The B_In defect in InP (charge 0, Td symmetry, local vibrational mode: the 2nd highest of 2, 3-fold degenerate, in a phonon gap) was studied in RPBE at r2SCAN's lattice (remark: its lab check passed, but had no case like this), where its harmonic wavenumber (64-site cell, one k-point) equals 224 cm-1.
the TiF3 adsorbate on (021)-oriented C49 TiSi2 terminated by its Si plane (lattice constants a < c < b) was studied in optB88-vdW//rev-vdW-DF2 (remark: the same calculation in rev-vdW-DF2 missed its lab check; the surface itself rearranges), where its adsorption energy (negative if bound) equals -2.41 eV and its formation energy (against Ti(s), HF(g) and H2(g)) equals -5.87 eV.
Within PBE0-D3(BJ)//ωB97X-D3(BJ), the gas-phase dissociative electron attachment e⁻ + Mo(NtBu)2(NMe2) → Mo(NtBu)2⁻ + NMe2 (remark: not checked against measurements) is found to have a thermochemical threshold energy at 0 K of 2.23 eV.
Within rev-vdW-DF2//r2SCAN+rVV10, the reaction C-H* + RuO4 → C-(RuO4·H)* at a full inhibitor layer of butylphosphonic acid (bound by BuPO3H2 + OH* → PC4H10O3* + H2O; 0.7 per nm²) on methylated a-SiO2 (SiOCH model) with 2.8 Si-CH3 and 1.4 OH per nm² (surface cell area 1.45 nm²) (remark: not checked against measurements; one patch of a glass that a learned potential made; the slab may have a lower form) is found to have a transition-state energy (relative to the separated reactants) of 0.88 eV, an activation barrier (from the adsorbed state) of 1.20 eV, a shift of the transition-state energy by the inhibitor (inhibited less uninhibited surface, each at its best site) of 0.06 eV and a reaction energy (from the separated reactants to the adsorbed products) of -0.67 eV.
Within DFT-PBEsol, the perovskite compound SrTiO3 ((110) film clamped to the lattice of SrVO3, space group Imm2, pseudocubic axes a ≤ b, single domain at 0 K and fixed strain) (remark: the same calculation in r2SCAN+rVV10 missed its lab check; functionals disagree on whether it's polar; seems to include a switch that may be irreversible; the cell is polar, so this may be a frozen ferroelectric's response; r2SCAN+rVV10 missed a lab check of how strain shifts anatase's soft mode; omits the quantum motion that keeps real SrTiO3 non-polar) is found to have a polarization induced by 1 MV/cm (normal to the film, in the softer sense) of 35.23 μC/cm² and an energy density stored at 1 MV/cm (normal to the film, in the softer sense) of 4.68 J/cm³.
Within PBEsol on HSE06 geometries, a nearest-neighbor P_Si–C_i pair in 4H-CSi (4H structure, Si h-site, defect charge +1, spin state S = 1, approximate point group Cs) is found to have a net spin on all the C atoms of 1.58 electrons, a net spin on all the P atoms of 0.09 electrons and a net spin on all the Si atoms of 0.33 electrons.
the reaction CH3N* → CH3* + N* on Ru/Si-terminated CsCl-type RuSi(110) was studied in harmonic transition-state theory on r2SCAN+rVV10//rev-vdW-DF2 (remark: the same calculation in rev-vdW-DF2 missed its lab check on barriers), where its log10 of the forward rate constant in s⁻¹ (200 °C) equals -6.9, its log10 of the forward rate constant in s⁻¹ (300 °C) equals -3.4, its log10 of the forward rate constant in s⁻¹ (400 °C) equals -0.9 and its log10 of the backward rate constant in s⁻¹ (300 °C, per site at unit coverages) equals 2.0.
An O atom (bonded to 1 In, 1 Ga and 1 Zn at 1.88 to 2.01 Å) in a-InGaZnO4 at a low density of 5.24 g/cm³ (no defects, quench #3) was studied in r2SCAN with semicore states (remark: such values missed their lab check; a learned potential made the glass), where its quadrupole coupling C_Q of ¹⁷O equals 5.78 MHz.
An In atom (bonded to 5 O; 2.68 Å from the defect) at an O vacancy (charge +2; the missing O was bonded to 1 In and 3 Zn; nearest metals Zn at 2.2 Å, Zn at 2.6 Å, In at 2.7 Å, Zn at 2.7 Å and Zn at 3.3 Å) in amorphous InGaZnO_x (In/Ga/Zn molar ratio 3/1/1) was studied in DFT-r2SCAN (remark: not checked against measurements; a learned potential made the glass; without the cell's charged background, about 0.2 eV higher per unit of positive charge; with the core hole its sign may differ), where its initial-state In 1s binding-energy shift (relative to its element's mean in the defect-free film) equals 0.65 eV and its initial-state In 1s binding-energy shift (relative to the same atom without the defect) equals 0.21 eV.
the gas-phase reaction NbCl2 → NbCl + Cl was studied in a collision-limit estimate on r2SCAN-D4//PBE0-D3(BJ) (remark: not checked against measurements), where its log10 of an upper bound on the high-pressure rate constant in s⁻¹ (200 °C) equals -37.7, its log10 of an upper bound on the high-pressure rate constant in s⁻¹ (300 °C) equals -28.3 and its log10 of an upper bound on the high-pressure rate constant in s⁻¹ (400 °C) equals -21.6.
the aqueous reaction Cl2 + SiH(SiH3)3 → SiH3Cl + SiHCl(SiH3)2 (undissociated molecules at 1 mol/L in pure water, no explicit solvent) was studied in PBE0-D3(BJ)/SMD//B3LYP-D4 (remark: checked against only a few measurements), where its Gibbs energy of reaction at 25 °C equals -331.0 kJ/mol.
Within r2SCAN+rVV10 with HSE06 band edges, the C_i defect in 2H-MoS2 in P63/mmc, #194 (dopant-favourable growth limit, μ_C − μ_C(elemental) = 0 eV) (remark: a lower state may be missing; the defect may not keep this charge in a larger cell; not checked against measurements) is found to have a formation energy with Fermi level at valence band top (charge +1) of 4.04 eV.